monoclinic Ga₂Ge₂O₇ (0 1 0) surface (P2₁/c, monoclinic), film thickness 9.7 Å by GGA-PBEsol -> surface energy 0.97 J/m²
hexagonal Zn₃Pt₂Sc (P6/mmm, hexagonal), neutral zinc-on-platinum antisite, 36-atom supercell, referenced to the pure elements by MS-PBEl (remark: doubtful: it includes the strain energy of another functional's geometry) -> defect formation energy 0.83 eV
trigonal Ni₂IrSb₆ (P-31m, trigonal) by SOGGA -> density of states within about 0.4 eV of the Fermi level 0.311 states/eV per atom
monoclinic Ag₂ThBa₂Se₅ (1 0 0) surface (C2/m, monoclinic), film thickness 12.7 Å by HSE -> theoretical smallest direct gap 2.008 eV
tetragonal ZnCa₂SrN (P4/mmm, tetragonal), neutral zinc vacancy, 30-atom simulation cell by HSE -> density of states within about 0.4 eV of the Fermi level 0.539 states/eV per atom
GaAl4As2Sb3 (R3m) by DFT-LDA -> theoretical gap between filled and empty levels 0.176 eV
tetragonal Rh₆MnNb (P4/mmm, tetragonal) by r²SCAN -> lattice constant a 5.432 Å, lattice constant c 3.834 Å
tetragonal Ga₄Co₂Fe (I4/mmm, tetragonal) by r²SCAN (remark: doubtful: two programs disagree under PBEsol) -> density of states within about 0.4 eV of the Fermi level 0.352 states/eV per atom
rhombohedral AgMgCl₃ (11-20) surface (R-3, rhombohedral), film thickness 13.0 Å by GGA-PBEsol -> theoretical smallest direct gap 2.846 eV
trigonal Rh₂MoTi₃ (10-10) surface (P-3m1, trigonal), film thickness 11.3 Å by PET-OMat-S (machine-learned potential) -> surface energy 2.34 J/m²
B-type Y₂O₃, barium-on-yttrium substitution (site 2 of 3), 1-in-12 replacement by r2SCAN+rVV10 (remark: doubtful: it includes the strain energy of another functional's geometry) -> substitution energy 5.55 eV
tetragonal IrMnSrP₂ (1 0 0) surface (I-4m2, tetragonal), film thickness 5.9 Å by GGA-PBEsol -> net moment 0.42 μB per atom